amorphous SiO2 with 4.1 OH per nm², C atom (in a molecule with no bond to the surface; bonded to H, N and C; one of 2 alike) of intact adsorbed pyrrole, coverage 0.69 per nm²
functional: HSE06 ΔSCF on r²SCAN+rVV10 geometries
remark: not checked against measurements; one small patch, and a learned potential made the glass; the surface is metastable, as it has a lower form
core-level C 1s binding-energy shift (relative to C bonded to H, N and C in gaseous pyrrole): 0.08 eV